HSE06 gives a neutral Fe vacancy (site 2 of 2) in Rb4Fe2S5 (P-1) (44-atom cell, from the pure elements) (remark: not the ground state; doubtful: it includes the strain energy of another functional's geometry) a formation enthalpy of 2.26 eV.
r2SCAN predicts that a neutral Sr vacancy in Sr2CoNbO6 (Fm-3m) (40-atom cell, from the pure elements) (remark: doubtful: the cells may be in different spin or electronic states, so their differences needn't come from the stated change) has a formation enthalpy of 11.05 eV.